Computed values

We ran r²SCAN on a scandium-for-germanium substitution in stannite-type Cu₂ZnGeTe₄ (1/4 substitution) and found that its a-axis length is 6.036 Å, its lattice parameter c is 12.09 Å, its average distance from the impurity site to the 4 nearest atoms is 2.771 Å and its lattice volume change on a per-atom basis is 1.176 %. When Ga2AlAsSb2 (space group Pm) is calculated with r²SCAN, the a-axis length is 7.341 Å, the lattice constant b is 4.238 Å and the lattice parameter c is 10.37 Å.